First-principles data

Q: What does r²SCAN shifted to the HSE06 gap give for monoclinic NpNa2F6 [C2, No. 5]?
A: The photon energy at which the direct absorption coefficient reaches 1 μm⁻¹ is 4.09 eV, the calculated absorption onset relative to the band gap is 0.01 eV, the photon energy at which the direct absorption coefficient reaches 10 μm⁻¹ is 6.55 eV, the coefficient of direct absorption for 589 nm light is 0.00 per μm and the photovoltaic efficiency limit of a 0.5 μm film from direct optical transitions is 0.0 %.

Task: estimate the r2SCAN result for hexagonal Al3FeY2 [P6_3/mmc, No. 194].
Answer: Y 4d partial density of states at the Fermi level per eV per Y atom 0.81, Fe 3d partial density of states at the Fermi level per eV per Fe atom 1.07 and Al 3p partial density of states at the Fermi level per eV per Al atom 0.23

Task: estimate the r²SCAN+rVV10 result for tetragonal InLaCa2N [P4/mmm, No. 123].
Answer: worst-axis resistivity scaling figure of merit ρ_0 × λ 24.1 ×10⁻¹⁶ Ω m² and transport spin polarization -20 %

Q: What does r2SCAN give for Pd3Au13 [Amm2]?
A: The DOS at E_F with SOC is 0.32 per eV per atom.

Task: estimate the r2SCAN result for tetragonal Pd6MnNb [P4/mmm, No. 123].
Answer: ω_p 3.44 eV, √⟨v_F²⟩ 5.27 ×10⁵ m/s, ρλ 24.9 ×10⁻¹⁶ Ω m², smallest intraband plasma frequency 2.15 eV, largest principal value of ω_p 3.93 eV and ρ_0λ along the best axis 19.4 ×10⁻¹⁶ Ω m²

Task: estimate the r2SCAN result for Ru5Ga4Ge [P4/mmm].
Answer: volume-specific absorption cross-section σ_abs/V of a small sphere in H₂O (400–700 nm) 17 μm²/μm³ and volume-specific absorption cross-section σ_abs/V of a small sphere in H₂O (700–1350 nm) 10 μm²/μm³

Q: What does r²SCAN+U give for CdMnPuO6 [P-31c]?
A: The calculated direct band gap is 1.18 eV and the calculated band gap including spin-orbit coupling is 0.74 eV.

Task: estimate the r2SCAN result for cubic Mn21Mo2C6 [Fm-3m, No. 225].
Answer: Mo magnetic moment -0.48 μB

Q: What does r2SCAN give for lautite (CuAsS)?
A: The bulk modulus B_0 is 76 GPa.

Q: What does r²SCAN+U give for KFeO2 [Pbca]?
A: The electron occupation of the 3p subshell per potassium atom is 6.0, the occupied K 3p band centre relative to the VBM is -12.42 eV, the electron occupation of the 3d subshell per iron atom is 5.8, the occupied Fe 3d band centre relative to the VBM is -4.51 eV, the electron occupation of the 2p subshell per oxygen atom is 5.2 and the occupied O 2p band centre relative to the VBM is -1.99 eV.

Task: estimate the r2SCAN result for monoclinic RuSnS [P2_1/c, No. 14].
Answer: formation energy from the elements -0.35 eV/atom

Q: What does r²SCAN shifted to the HSE06 gap give for tetragonal GaCu2AsSe4 [I-42m, No. 121]?
A: The calculated absorption onset relative to the band gap is 0.66 eV, the photon energy at which the direct absorption coefficient reaches 10 μm⁻¹ is 1.63 eV, the coefficient of direct absorption for 589 nm light is 40 per μm and the photovoltaic efficiency limit of a 0.5 μm film from direct optical transitions is 8.3 %.